Simulation summary

tetragonal Nb2Si2Ti [P4/mbm] was studied in LDA (remark: doubtful: it includes the strain energy of another functional's geometry), where its formation energy equals -0.81 eV/atom.

Within HSE06, LaYMg5Cd [P4/mmm] is found to have a formation energy of -0.17 eV/atom.